At the GGA-PBE level, Sc2Mo4Al3C3 (space group Cmcm) shows an a-axis length of 9.394 Å, a b lattice parameter of 5.385 Å, a cell length c of 13.55 Å, a ρ_calc of 5.724 g/cm^3, a mean nearest-neighbour (NN) spacing of 2.269 Å and a shortest Al–neighbor distance in the first coordination shell of 2.697 Å.